CdInGaSe2Te2 (C2, no. 5), -1.2% strain applied along the [001] axis / r2SCAN meta-GGA / distance from indium to the furthest atom in its first coordination sphere 2.798 Å / mean transverse strain ε_trans 0.417 %
ZnPbAs2 (R3m) / r2SCAN meta-GGA / density of states within about 0.2 eV of the Fermi energy 0.107 states/eV per atom
YTi2N3 (I4/mmm, no. 139) / HSE06 hybrid DFT / compression modulus 225 GPa
C2HgN2S2 (C2/m, no. 12), external pressure of 2 GPa / rVV10 / lowest Γ-point phonon frequency excluding acoustic modes (imaginary reported as negative) 33.96 cm⁻¹
Cu2IrGa (P4/mmm) / r2SCAN+SOC / atomic volume 12.8 Å3/atom
SrYB2O6 (R-3, no. 148) / rMS-RPBEl / formation energy -2.62 eV atom⁻¹
CsRb3S2 (P-4m2, no. 115) / WC / theoretical VBM–CBM gap 1.97 eV
Rb2KBr3 (P-3m1, no. 164) / r2SCAN meta-GGA / lowest Γ-point phonon frequency excluding acoustic modes (imaginary reported as negative) 48.77 cm⁻¹